First-principles data

r2SCAN+rVV10 with HSE06 band edges gives pyrochlore Lu2Sn2O7(110)/cubic InP(110) a valence band lineup (film measured from the substrate) of -2.37 eV and a conduction band lineup (film measured from the substrate) of 0.696 eV.